Compound  Space group  System  Functional  Remark  Defect formation enthalpy with the Fermi energy at midgap [eV]  Defect charge state q (E_F at midgap) [e]
ZnInGaO4  R3m  cobalt dopant on an indium site, atoms exchanged with reservoirs of the pure elements  r²SCAN with HSE06 band edges  not checked against measurements  2.19  0.00